DFT results

## CuVP₂S₆ in P1, no. 1
r2SCAN+rVV10 results
average net Bader charge per Cu atom: 0.56 e
average net Bader charge per V atom: 1.52 e
average net Bader charge per P atom: 1.19 e
average net Bader charge per S atom: -0.74 e

## Na₂Tl₃GaBr₆ in C2/m, no. 12
r2SCAN+rVV10 results
average net Bader charge per Na atom: 0.88 e
average net Bader charge per Tl atom: 0.66 e
average net Bader charge per Ga atom: 0.66 e
average net Bader charge per Br atom: -0.73 e

## kappa-phase Hf₉Mo₄Fe
DFT (r2SCAN) results
average net Bader charge per Hf atom: 0.83 e
average net Bader charge per Mo atom: -1.28 e
average net Bader charge per Fe atom: -2.32 e

## Sc₅MgZr₄ in P4/mmm, no. 123
DFT (r2SCAN) results
average net Bader charge per Sc atom: 1.02 e
average net Bader charge per Mg atom: -0.54 e
average net Bader charge per Zr atom: -1.14 e

## Y₃Mg₂Ir₂PtZn in Amm2, no. 38
DFT (r2SCAN) results
average net Bader charge per Y atom: 1.67 e
average net Bader charge per Mg atom: 1.47 e
average net Bader charge per Ir atom: -2.61 e
average net Bader charge per Pt atom: -2.70 e
average net Bader charge per Zn atom: -0.03 e

## LuCd₂SbO₆ in R3, no. 146
DFT (r2SCAN) results
average net Bader charge per Lu atom: 2.23 e
average net Bader charge per Cd atom: 1.31 e
average net Bader charge per Sb atom: 3.07 e
average net Bader charge per O atom: -1.32 e

## Mg₇NiSi₄O₁₆ in P1̄, no. 2
r2SCAN+U results
average net Bader charge per Mg atom: 1.77 e
average net Bader charge per Ni atom: 1.32 e
average net Bader charge per Si atom: 3.30 e
average net Bader charge per O atom: -1.68 e

## La₂Cu₃GaSn₄ in P4̄m2, no. 115
DFT (r2SCAN) results
average net Bader charge per La atom: 1.50 e
average net Bader charge per Cu atom: -0.42 e
average net Bader charge per Ga atom: -0.19 e
average net Bader charge per Sn atom: -0.39 e